1. scheelite-type BaWO4 (I41/a), -3.6% uniaxial strain along [001]: HSE06 calculated E_gap 6.31 eV